Simulation summary

When gaseous Mo(NtBu)Cl2 (name: (tert-butylimido)dichloromolybdenum) is calculated with B2GP-PLYP-D3(BJ)//ωB97X-D3(BJ) (remark: not checked against measurements; a ground state's spin is unsure), the adiabatic electron affinity is 1.55 eV.

We ran r²SCAN+rVV10//rev-vdW-DF2 on further I atom added to Rh(111) with an existing I coverage of 6.0 atoms nm⁻² (A = 1.01 nm²) (remark: the same calculation in rev-vdW-DF2 missed its lab check on clean surfaces; the slab's lower magnetic state isn't used) and found that its adsorption energy (negative if bound) is -2.40 eV and its change in adsorption energy from the clean surface (positive if weaker) is 1.22 eV.

We ran optB88-vdW//rev-vdW-DF2 on CH3OH adsorbed on Ir(211) precovered with 1.6 hfac per nm² (1.82 nm² cell, hfac: hexafluoroacetylacetonate) (remark: the same calculation in rev-vdW-DF2 missed its lab check on clean surfaces; the clean surface's cell may differ in width) and found that its change in adsorption energy from the clean surface (positive if weaker) is -0.40 eV.

When a neutral He atom interacting with a neutral Pb atom in vacuum (collision treated classically, repulsive wall only, lowest state found, as a function of relative translational energy) is calculated with scalar-relativistic r²SCAN (remark: not checked against measurements), the momentum-transfer cross section (at 100 eV) is 1.98 Å², the momentum-transfer cross section (at 300 eV) is 1.01 Å², the momentum-transfer cross section (at 1000 eV) is 0.429 Å² and the momentum-transfer cross section (at 3000 eV) is 0.170 Å².

When Al(CH3)2Cl + N2H4 → Al(NH2NH)(CH3)2 + HCl (gas-phase protonolysis) is calculated with PBE0-D3(BJ)//ωB97X-D3(BJ), the reaction enthalpy at 298 K is 75.0 kJ/mol.

We ran rev-vdW-DF2 on a single B-for-Ti substitution 2.8 Å deep in the Si/Ti-terminated C54-TiSi2(131) slab (cell edges a₀ < b₀ < c₀, B sits off the site in the optimized structure) (remark: this method missed its lab check on pure metals; a host atom moved far off its site; metastable, as the impurity lies lower away from the site; reference state: metastable, as the impurity lies lower away from the site) and found that its segregation energy (from the like site 4.6 Å deep, negative if this site is favored) is -0.63 eV.

We ran r²SCAN+rVV10 on HCl/In2O3(111) (bixbyite phase, coverage 10.1 nm⁻², clean starting surface) (cell area 1.78 nm²) (remark: a rebuilt layer, which a real surface needn't reach) and found that its mean Bader charge (added Cl bonded to 1 In) is -0.60 e and its mean Cl-In bond length (added Cl bonded to 1 In) is 2.381 Å.

We ran RPBE-D3//r²SCAN+rVV10 on the WCl5/α-Al2O3(0001) adsorption system, fluorinated surface with 15.3 bridging fluorine atoms/nm² (associative (non-dissociative) adsorption at 0.73 nm⁻²) (remark: not checked against measurements) and found that its adsorption energy (negative if bound) is -0.43 eV.

When the reaction CH3C(CH)CH3* → CH3C(C)CH3* + H* on Al-terminated Al3Ti(110) is calculated with rev-vdW-DF2 (remark: not checked against measurements), the reaction energy (each species adsorbed separately) is 0.17 eV.

When an O atom (bonded to 3 In and 1 Zn; 2.88 Å from the defect) at an O vacancy (charge +2; the missing O was bonded to 1 In, 1 Ga and 1 Zn; nearest metals In at 2.6 Å, Zn at 2.7 Å, Zn at 2.8 Å, Ga at 2.9 Å and In at 3.1 Å) in amorphous InGaZnO4 quenched at 270 K/ps is calculated with HSE06 on r²SCAN geometries (remark: such values missed their lab check; a learned potential made the glass; includes a lasting rearrangement of the glass), the quadrupole coupling C_Q of ¹⁷O is 1.95 MHz.

When MgCu2-type HfMo2 is calculated with r2SCAN (remark: not checked against measurements), the electron-phonon coupling constant λ is 0.277, the transport electron-phonon coupling constant λ_tr is 0.285 and the logarithmic average phonon energy ω_log is 18.5 meV.

We ran LDA on wurtzite GaN with Gd on 41.7% of the cation sites (stress-free, one quasi-random Ga28Gd20N48 cell) (remark: not checked against measurements) and found that its longitudinal sound speed along c at open circuit is 5.49 km/s.

When the gas-phase reaction e + TiCl4(OH2) → H2O⁺ + TiCl4 + 2e is calculated with B2GP-PLYP-D3(BJ)//ωB97X-D3(BJ) (remark: not checked against measurements), the thermochemical threshold energy at 0 K is 12.77 eV.

When gaseous Ru(CO)4(PF3) (name: tetracarbonyl(trifluorophosphine)ruthenium) is calculated with ωB97X-D3(BJ), the Ru-C distance (center to ligand) is 1.948 Å, the Ru-P distance is 2.210 Å, the smallest C-Ru-C angle is 90 degrees, the largest C-Ru-C angle is 178 degrees, the smallest C-Ru-P angle is 91 degrees and the largest C-Ru-P angle is 118 degrees.

When SiMe3Cl adsorbed on Si(100)-(2×1), with one Cl on each dimer atom (associative (non-dissociative) adsorption at 0.85 nm⁻²) is calculated with r²SCAN+rVV10, the net Bader charge on the adsorbate is 0.01 e and the vacuum level shift on adsorption is -0.08 eV.

We ran r²SCAN+rVV10 on a C atom (in C2H3O2; bonded to 3 H and C) of reacted acetic acid (split into C2H3O2 (on La) and H (on O)) on bare hexagonal La2O3(0001) (coverage 0.83 per nm²) (remark: other products may be lower) and found that its shortest bond length C-H is 1.09 Å, its longest bond length C-H is 1.10 Å, its bond length C-C is 1.51 Å and its height above the adsorbate-free surface's top heavy atom is 2.9 Å.